Computed values

Q: What does vdW-DF3-opt2 give for SrLaF5 [P4/mmm]?
A: The mh* (harmonic average over directions) is 2.476 m₀.

Q: What does mBEEF give for In2S3 [Cc] (-3% uniaxial strain along [010])?
A: The mh* (harmonic average over directions) is 1.325 m₀.

Task: estimate the SCAN result for SiO2 (silica) [#182] (uniaxial strain ε = -3% along [1-100]) (remark: doubtful: the cells may differ in a second way, such as a distortion that only some of them made, so their differences needn't come from the stated change).
Answer: mh* (harmonic average over directions) 1.955 m₀

Q: What does DFT (PBEsol) give for SnGe4S2Te3 [#8] (remark: doubtful: the gap is so narrow that the bands may be inverted)?
A: The mh* (harmonic average over directions) is 0.085 m₀.

Q: What does r2SCAN meta-GGA give for C18H8N4O2 [#12] (at a pressure of 1 GPa)?
A: The mh* (harmonic average over directions) is 1.806 m₀.

Q: What does DFT (PBEsol) give for Ba3In2O6 [#139] (uniaxial strain ε = -1.5% along [100])?
A: The mh* (harmonic average over directions) is 0.954 m₀, the ΔE vs. the undeformed cell is 0.709 meV per atom and the tension-positive uniaxial stress is -0.794 GPa.

Task: estimate the r2SCAN+rVV10 result for CS2 [P42/mnm] (+1.5% biaxial strain in the (001) plane) (remark: doubtful).
Answer: mh* (harmonic average over directions) 1.308 m₀

Q: What does rVV10 give for C6H6N4O2 [#2] (biaxially strained by -1% in the (100) plane) (remark: doubtful)?
A: The mh* (harmonic average over directions) is 4.211 m₀.

Q: What does r2SCAN+rVV10 give for PoSe2 [C2/m] (remark: doubtful)?
A: The mh* (harmonic average over directions) is 0.257 m₀.

Task: estimate the r2SCAN meta-GGA result for Cd3Mg2Se3TeS [#8].
Answer: mh* (harmonic average over directions) 0.528 m₀

Task: estimate the TASK result for WTe2 (tungsten ditelluride) [#187] (biaxially strained by -0.5% in the (0001) plane).
Answer: mh* (harmonic average over directions) 0.571 m₀

Task: estimate the DFT-LDA result for LiO (lithium peroxide) [#64] (remark: doubtful: it relaxed to a cell whose proportions differ from the given one's by over 8%).
Answer: mh* (harmonic average over directions) 1.820 m₀

Q: What does rSCAN give for Nb2O5 (niobium pentoxide) [#12] (remark: doubtful: a label or description may not fit the structure that was computed)?
A: The mh* (harmonic average over directions) is 1.224 m₀.

Task: estimate the AM05 result for Pb2HfTiO6 [#225].
Answer: mh* (harmonic average over directions) 0.453 m₀

Task: estimate the AK13 result for Mg3Al2Se6 [#146].
Answer: mh* (harmonic average over directions) 2.186 m₀

Q: What does r2SCAN+rVV10 give for InGeS3 [#162]?
A: The mh* (harmonic average over directions) is 1.227 m₀.

Task: estimate the rVV10 result for C8H26Al2N4 [#2] (remark: doubtful: the cell isn't fully relaxed).
Answer: mh* (harmonic average over directions) 2.876 m₀

Q: What does mTASK give for MgSnN2 (magnesium tin nitride) [#166]?
A: The mh* (harmonic average over directions) is 0.895 m₀.

Q: What does DFT-LDA give for C6H6TlIO2 [#2] (with the lattice vectors of C6H6AlIO2)?
A: The mh* (harmonic average over directions) is 2.628 m₀.

Task: estimate the DFT-LDA result for Ca2AsI [#156] (+3.38% shear, axes [0001] and [1-100]) (remark: doubtful).
Answer: mh* (harmonic average over directions) 0.981 m₀

Q: What does optPBE-vdW give for C2N2S3 [#62] (at a pressure of 6 GPa)?
A: The mh* (harmonic average over directions) is 1.817 m₀.

Q: What does GAM give for Ga2Al4P3As3 [P3m1]?
A: The mh* (harmonic average over directions) is 0.326 m₀, the VRH shear modulus G is 46.69 GPa, the modulus of elasticity (Hill average) is 114.5 GPa, the C11 is 138.1 GPa and the C12 is 42.65 GPa.

Task: estimate the DFT (PBEsol) result for K2GeI6 [I4/m] (remark: doubtful).
Answer: mh* (harmonic average over directions) 0.639 m₀

Q: What does rVV10 give for YGaI2Cl2 [#2] (biaxially strained by -1% in the (001) plane)?
A: The mh* (harmonic average over directions) is 0.678 m₀, the ΔE vs. the undeformed cell is 0.538 meV per atom and the mean biaxial stress (tension positive) is -0.251 GPa.